Task: estimate the r2SCAN result for tetragonal CoPd<sub>4</sub>Ga<sub>5</sub> (space group #123).
Answer: magnetization M 0.1 μ_B/atom